Simulation summary

When Ba4CuAuAs2 (P4/mmm) is calculated with rSCAN, the E_form is -0.90 eV/atom. We ran GW (G₀W₀@PBE) on ScGaAlN3 (P3m1) ([0001], [11-20] shear strain component = +1.8%) and found that its calculated E_g is 2.49 eV. When Li2CuSbS4 (Pc) (biaxially strained by +2% in the (001) plane, cell otherwise fixed) is calculated with DFT-PBEsol, the median ħω of optical transitions is 3.932 eV, the strain energy is 4.341 meV atom⁻¹ and the direction-averaged in-plane stress σ_ip (positive for tension) is 1.771 GPa. We ran PBEsol+D3(BJ) on C6H4S4 (P2_1/c) (under an applied pressure of 1.5 GPa) and found that its hole effective mass (harmonic mean over directions) is 1.752 m₀. When Ta3TiW2Pt2 (I4mm) is calculated with PBEsol+DMFT, the highest long-lived on-site d-electron moment in the paramagnetic (PM) phase is 0.113 Bohr magnetons, the maximum instantaneous local moment of a d shell is 1.580 Bohr magnetons and the quasiparticle mass enhancement factor m*/m_b is 1.027. We ran DFT (LDA) on C4H12I2CuN20 (P4nc) and found that its maximum local spin moment is 0.565 Bohr magnetons. When Nb2W2CN2 (C2) (atomic ordering with Imm2 symmetry) is calculated with DFT-PBEsol, the cell volume per atom is 11.4 Å³ per atom. We ran mBEEF on NaAlSe2 (I-42d) (remark: doubtful: it relaxed to a cell whose proportions differ from the given one's by over 8%) and found that its conduction-band effective mass is 0.27 m₀.